Calculated properties

rev-vdW-DF2 gives hexagonal WCrP₂Cl₂ in P6̄m2, No. 187 a V/N of 16 Å^3/atom.
PBEsol predicts that hexagonal NbFeB in P6̄2m, No. 189 has an E_f of -0.6 eV/atom.
LDA gives monoclinic Cd₂SSe in Cm, No. 8 a mh* (harmonic average over directions) of 0.206 m_e.
PET-OMat-S (machine-learned potential) predicts that gamma-MoC in P-6m2 (at 12 GPa) has a V/N of 10 Å^3/atom.
PBE+D3(BJ) predicts that orthorhombic V₂WMoS₈ in Pmm2, No. 25 (ε_biax = -3% in the (010) plane) (remark: doubtful) has a DOS within ~0.4 eV of EF of 0.463 states/eV per atom.
PBE+U gives orthorhombic Cu₂CoVF₇ in Imma, No. 74 a net magnetization of 0.1 μB per atom.
PET-OMat-S+D3(BJ) (machine-learned potential) gives rhombohedral MgSiN₂ in R3m, No. 160 a softest optical mode frequency at q = 0 (negative if unstable) of 201.6 cm⁻¹.
PBEsol gives monoclinic SnSi₆Ge₇ in C2, No. 5 (ε_biax = +0.5% in the (100) plane) a maximum distance from Si to its first-shell neighbors of 2.427 Å and an ε⊥ (normal to the (100) plane) of -0.348 %.